DFT results

Mg₂HgSeTe₂ (I4̄m2, #119), +3.6% isotropic strain within the (001) plane by GGA-PBE → calculated smallest direct gap 0.671 eV
TiSnS₂Se₂ (P3m1, #156) by PBE+D3(BJ) (remark: doubtful: the gap is so narrow that the bands may be crossed or inverted) → calculated smallest direct gap 0.238 eV
Ti₃SiC₄ (P4̄3m, #215) by GGA-PBE → calculated smallest direct gap 0.708 eV
ZrNF (F4̄3m, #216) by GW (G0W0@PBE) → calculated smallest direct gap 5.018 eV
ordered Si₀.₅Ge₀.₅ (P3m1, #156) by r²SCAN → calculated smallest direct gap 1.226 eV
BaSe (Fm3̄m, #225), using the PbSe cell parameters by HSE06@PBE → calculated smallest direct gap 2.377 eV [observed: unstrained BaSe (NaCl type, Fm-3m): smallest direct gap = 3.66 eV (single crystal, 2 K, direct gap at X point)]
AuLi5Cl6 (R3), +2.4% uniaxial strain along [0001] by PBE0@PBE → calculated smallest direct gap 4.839 eV
K₃NaCr₂O₈ (P3̄m1, #164) by PBE0 → calculated smallest direct gap 5.037 eV
hafnon (HfSiO₄), +3.6% [100] uniaxial strain by GGA-PBEsol → calculated smallest direct gap 5.271 eV
La₂LuScO₆ (Pm, #6), using the La₂LuYO₆ cell parameters by HSE03 → calculated smallest direct gap 5.306 eV
ordered Ga₀.₄Al₀.₆P (C2, #5), using the Ga₂Al₃As₅ cell parameters by GGA-PBEsol → calculated smallest direct gap 1.683 eV
MoTe₂, freestanding sheet, +4.8% uniaxial strain along the shortest lattice vector by GGA-PBEsol → calculated smallest direct gap 1.018 eV
In₄GaP₄As (Cm, #8), -1% isotropic strain within the (001) plane by HSE06@PBE (remark: doubtful: the k-mesh, or the interpolation on it, may be too coarse) → calculated smallest direct gap 1.204 eV
PbZrO₃ (Pnma, #62) by AM05 → calculated smallest direct gap 2.633 eV
Na₃InF₆ (Fm3̄m, #225), P = 5 GPa by GGA-PBEsol → calculated smallest direct gap 5.065 eV
MoS₂, freestanding sheet, uniaxial ΔL/L_0 = -0.8% along the in-plane direction orthogonal to a shortest lattice vector by HSE → calculated smallest direct gap 2.195 eV